r2SCAN+rVV10 run on RuGaF6 (space group R-3), neutral Cu interstitial, 32-atom cell, from the pure elements finished: defect formation energy = 2.33 eV
hybrid DFT (HSE06) run on orthorhombic NbW2Al (space group Immm, no. 71) finished: atomic volume = 15.9 Å³/atom
DFT (PBEsol) run on rhombohedral Zr2Ni3Sn2 (space group R3m, no. 160) finished: lowest optical-branch frequency at the BZ center (negative for an imaginary mode) = 85.89 1/cm
optPBE-vdW run on wurtzite-derived Zn2PN3, Co-for-P substitution, 1-in-6 replacement (remark: doubtful: it includes the strain energy of another functional's geometry) finished: substitution energy = 4.27 eV
rVV10 run on 4Ha-TaSe2, Y-for-Ta substitution (site 3 of 3), 6.25% Y-doped finished: D(E) averaged from about 0.4 eV below to about 0.4 eV above E_F = 0.641 states/eV per atom
TASK run on KSrRhH6 (space group F-43m), neutral Rh vacancy, 36-atom cell (remark: doubtful) finished: total spin moment per cell = 0.479 μ_B, maximum atom-resolved spin moment = 0.064 μ_B
hybrid DFT (HSE06) run on tetragonal LiInSe2 (space group I41/amd, no. 141), Sb-for-Se substitution, 1-in-16 replacement (remark: doubtful: it includes the strain energy of another functional's geometry) finished: substitution energy = 2.49 eV
PET-MAD-S 1.6 (machine-learned potential) run on rhombohedral InBP2 (space group R3m, no. 160) finished: atomic volume = 18.1 Å³/atom
DFT (PBEsol) run on tetragonal Ir3Ge (space group I4/mcm, no. 140), neutral Ir vacancy (13-fold site), 32 atoms per supercell finished: D(E) averaged from about 0.4 eV below to about 0.4 eV above E_F = 0.715 states/eV per atom
SevenNet-l3i5 (machine-learned potential) run on tetragonal V6Cr3MoAl2 (space group I4mm, no. 107) finished: aggregate shear-wave velocity V_S = 2.883 km/s, θ_D from the mean sound velocity = 406.4 K
HSEsol run on GaBr2, slab model of the (001) surface, thickness of about 10 Å, with substitution of the outermost Br by Cl finished: calculated minimum direct band gap = 4.116 eV
hybrid DFT (HSE06) run on CoNiCu2 (space group R3m), (11-20) surface, 3.7 Å film finished: magnetic moment = 0.75 μ_B/atom
GAM run on tetragonal WRhPt14 (space group P4/mmm, no. 123) finished: D(E) averaged from about 0.4 eV below to about 0.4 eV above E_F = 1.278 states/eV per atom
DFT (PBEsol) run on WIr (space group P4/mmm), (110) surface, 9.7 Å film finished: surface energy γ = 3.84 J/m^2
DFT (r2SCAN) run on MgSn3O4 (space group C2/m), sheet, 2 layers finished: electron effective mass m* = 0.88 m_0
PET-MAD-S 1.6+D3(BJ) (machine-learned potential) run on MoSi2-type OsAl2, (001) slab, 8.3 Å thick finished: surface energy γ = 2.29 J/m^2
DFT (PBEsol) run on HfSnS2Te2 (space group Imma), Sb substituting for Te, 1 in 8 finished: substitution energy = 1.11 eV
SevenNet-l3i5 (machine-learned potential) run on tetragonal Cd2HgS2Te (space group I-4m2, no. 119) finished: formation energy per atom = -0.39 eV atom⁻¹
DFT (PBEsol) run on monoclinic Ag5Al7 (space group Pm, no. 6), neutral Ag vacancy (site 2 of 5), 24-site supercell, μ_Al at the Al-rich limit finished: defect formation energy = 0.63 eV
hybrid DFT (HSE06) run on orthorhombic ordered Sn0.125Ge0.25Si0.625 (space group Pmm2, no. 25) finished: calculated largest gap near E_F = 0.862 eV, calculated E_LUMO − E_HOMO = 0.862 eV
DFT (LDA) run on tetragonal MnAgIn2Se4 (space group I-42m, no. 121), neutral Ag antisite on the In site, 32-atom simulation cell, with respect to the elemental phases (remark: doubtful: it includes the strain energy of another functional's geometry) finished: defect formation energy = 0.39 eV
rMS-RPBEl run on HfTiNbSn, (110) film, about 12 Å thick, with Pb for the outermost Sn finished: work function = 4.21 eV
hybrid DFT (HSE06) run on MgAg2Cu, slab model of the (100) surface, ~10 Å thick ({110} of the parent tetragonal lattice), outermost Ag replaced by Cd finished: D(E) averaged from about 0.2 eV below to about 0.2 eV above E_F = 0.243 states/eV per atom
mBEEF run on MgLaPd (space group P-62m) finished: D(E) averaged from about 0.2 eV below to about 0.2 eV above E_F = 0.713 states/eV per atom